First-principles data

Compound & Space group & Method & r2SCAN-BTE κ_l ∥ a at room temperature [W/mK] & κ_lat,b (300 K, BTE, r2SCAN) [W/mK] & κ_ph ∥ c (300 K, BTE, r2SCAN) [W/mK] & Four-phonon contribution to the total scattering rate of heat-carrying phonons at room temperature (BTE, r2SCAN) [%] & Thermal-conductivity-weighted median phonon mean free path at room temperature from r2SCAN BTE calculations [nm] & Mean κ_lat at room temperature with no phonon–isotope scattering (r2SCAN phonon BTE) [W/mK] \\
\hline
SiSeS & P21/c & r2SCAN+D4 & 1.28 & 3.54 & 6.79 & 11.0 & 29.8 & 3.95 \\